Within r2SCAN+rVV10, a freestanding ZrO2 membrane with (-101) faces and 8 cation layers, derived from the monoclinic P21/c polymorph (with 3 adsorbed NH3 per face in a 35 Å² surface unit cell) (remark: not checked against measurements) is found to have a tensile surface stress along the 5.23 Å in-plane lattice vector (compression negative) of 0.89 N/m, a diagonal component of the surface stress tensor perpendicular to the 5.23 Å lattice vector (tension taken as positive) of 1.14 N/m and a magnitude of the surface shear stress along the 5.23 Å cell edge of 0.32 N/m.